Computed values

With DFT (r2SCAN), we obtain for the arsenic vacancy (V_As) close to the interface of indium-terminated InAs(001) with HfO2 (IF 1, upper cation-terminated (001) InAs face against HfO2, depth 1.9 Å in InAs, NN: 4 In) (remark: one site in one model; one charge is only metastable; includes a wider rearrangement of the stack; not converged with the cell's size; the same calculation in HSE06 missed its lab check) a thermodynamic charge-state transition energy (+1/-1) from the valence band top of InAs of 0.44 eV, a thermodynamic charge-state transition energy (0/-1) from the valence band top of InAs of 0.34 eV, a thermodynamic charge-state transition energy (-1/-2) from the valence band top of InAs of 0.95 eV, a thermodynamic charge-state transition energy (-1/-3) from the valence band top of InAs of 0.83 eV, a thermodynamic charge-state transition energy (-2/-3) from the valence band top of InAs of 0.71 eV and a thermodynamic charge-state transition energy (-3/-4) from the valence band top of InAs of 1.59 eV.